* tetragonal DyPd2Si2 (001) in I4/mmm, no. 139, terminated by a half-occupied layer of Dy over Si: r2SCAN E_vac − E_F 2.93 eV
* alpha-platinum dibismuthide (001), terminated by Bi over Pt: r²SCAN+rVV10 azimuthally averaged tensile surface stress -0.6 N/m
* Lu4Hf3O12 in P-1, O vacancy, site 2i at 0.17 0.43 0.57: r²SCAN with HSE06 band edges (remark: further charges may be stable) emission linewidth at 300 K for hole capture by the +1 charge state 0.69 eV
* pyrite iridium oxide (110), terminated by O over Ir2O2: r2SCAN E_vac − E_F 5.29 eV